Simulation summary

Formula & Space group & System & Theory & Remark & Result \\
\hline
S on Si's site near the interface of pseudomorphic Si0.75Ge0.25 on Si(001) & - & 2.1 Å into the Si0.75Ge0.25 from interface 1, at a site bonded to 4 Si & TASK & one site in one model; the same calculation in HSE06 missed its lab check & effective U for charge state +1 0.58 eV \\
hydroxylated monoclinic HfO2(-111), with 2.3 terminal OH and 2.3 bridging OH per nm² & - & reaction O-GaEt2* + H2O → O-GaEt(OH)* + C2H6 (co-reactant's ligand exchange; following O-H* + GaEt3 → O-GaEt2* + C2H6; the grafted Ga is bonded to one O and one OH of the surface), 1.31 nm² cell & rev-vdW-DF2//r2SCAN+rVV10 & r2SCAN+rVV10 missed its lab check on barriers; a higher saddle may lie on the way; the barrier may be largely the molecule's release from another site; the saddle covers only a later part of the step; the saddle covers only part of the step & ΔE‡_rev (adsorbed products) 1.83 eV \\
wurtzite zinc oxide & P63mc & Mo_{Zn} defect, net spin 1 μB at charge +3 and 2 μB at charge +2 & HISS + one-dimensional multiphonon theory with HSE06 coupling & other routes probably dominate; such values missed their lab check badly, and real capture can be far faster & σn(T = 300 K) for direct multiphonon capture of an electron at a defect of charge +3 2.1e-17 cm² \\
rutile titanium dioxide & - & V_{O} defect, charge 0, spin 1, about C1 symmetry, nucleus: O with 3 Ti at 1.87 to 2.00 Å, 9.32 Å from the atom with the most spin & PBEsol on HSE06 geometries & the sign means little, as η is near 1 & ¹⁷O CQ -1.13 MHz \\
C & Fd-3m & Ge on C's site next to N on C's site, charge 0, spin 1/2, about Cs symmetry, nucleus: C with 4 C at 1.54 to 1.55 Å, 2.52 Å from the atom with the most spin, mean of 2 alike & DD-PBE0 on HSE06 geometries & - & isotropic ¹³C hyperfine coupling constant 11.9 MHz; ¹³C anisotropic hyperfine parameter b (A∥ = a + 2b) 1.20 MHz; ∫(ρ↑ − ρ↓) dV over the atom's Voronoi cell 0.009 electrons \\
a-ZrO2/a-Al2O3 stack & - & interstitial H (charge -1; 4.0 Å into the amorphous ZrO2 from the interface; nearest its centre are H at 0.0 Å, Zr at 2.1 Å and Zr at 2.2 Å) in a stack & PBEsol on HSE06 geometries & atoms' shifts narrowly missed their lab check; one small model of the interface; includes a wider rearrangement of the stack & initial-state O 1s core-electron binding energy shift (ΔCEBE) induced by the defect on one atom lying 2.5 Å from its centre, the higher in value of 2 classes at that radius -0.07 eV; mean initial-state Zr 3d core-electron binding energy shift (ΔCEBE) induced by the defect on 2 atoms lying 2.6 Å from its centre -0.05 eV; defect-induced initial-state O 1s core-level shift for one atom 2.6 Å from the defect center -0.13 eV; defect-induced initial-state O 1s core-level shift for one atom 2.7 Å from the defect center -0.10 eV; defect-induced initial-state O 1s core-level shift for one atom 3.0 Å from the defect center -0.29 eV; defect-induced initial-state O 1s core-level shift for one atom 3.2 Å from the defect center -0.16 eV \\
zircon (ZrSiO4) & - & La_{Zr}-V_{O} complex, charge +1 & DFT-r2SCAN & such values missed their lab check; the frozen core may make Si's shifts 10 to 20% too large & defect-induced change in the 2p binding energy of one silicon atom 3.1 Å from the center of the defect (initial-state model, relative to the perfect crystal) 0.07 eV; defect-induced change in the 2p binding energy of one silicon atom 3.4 Å from the center of the defect (initial-state model, relative to the perfect crystal) 0.71 eV; defect-induced change in the 2p binding energy of one silicon atom 6.2 Å from the center of the defect (initial-state model, relative to the perfect crystal) 0.56 eV \\
[Hf(HPO4)2(OH)(H2O)2]⁻ dissolved in water & - & pentagonal bipyramidal, singlet, ligand bound by 4 phosphoryl O, protonated at phosphoryl O ×2; ligand, in any protonation state: phosphate & B3LYP-D4/C-PCM with no outer waters & - & highest harmonic frequency 3841 1/cm \\
the reaction SiH3N(CH3)2* → SiH2N(CH3)2* + H* on Si-terminated NiSi2(111) precovered with 8.7 Cl per nm² & - & 1.15 nm² cell & optB88-vdW//rev-vdW-DF2 & the same calculation in rev-vdW-DF2 missed its lab check on clean surfaces' barriers; the surface itself rearranges; the layer rearranges into a higher form than its reference, and a lower one may exist & activation energy (Ea) relative to the adsorbed reactant state 1.46 eV; transition-state energy relative to the gas-phase reactant 0.92 eV \\
Si atom dissolved interstitially in amorphous Zr41Si11N48 & - & relaxed from the largest voids, mean over sites & DFT-r2SCAN & this method missed its lab check; a learned potential made the glass; the glass settled further at some sites; a lower path may be missing; single hops understate the barrier to diffusion & minimum single-hop barrier 0.86 eV; E_sol at the TS of the minimum-barrier hop (vs. bulk Si) 1.32 eV \\
amorphous SiO2 with 4.1 OH/nm² & - & reaction O-H* + O-AlBr2* → (O)2AlBr* + HBr (later ligand exchange; following O-H* + AlBr3 → O-AlBr2* + HBr; the grafted Al is bonded to one O and one OH of the surface), 1.45 nm² cell & r2SCAN+rVV10 & not checked against measurements; one patch of a glass that a learned potential made & reaction energy to separated products at the most favourable site found 1.42 eV \\
MoOBr adsorbed on tetragonal MoSi2(110) with mixed Mo/Si termination & - & - & detailed balance with unit sticking on r2SCAN+rVV10//rev-vdW-DF2 & the same calculation in rev-vdW-DF2 missed its lab check on binding energies & log10 k_des (s⁻¹) at 200 °C -38.1; log10 k_des (s⁻¹) at 300 °C -28.2; log10 k_des (s⁻¹) at 400 °C -21.3 \\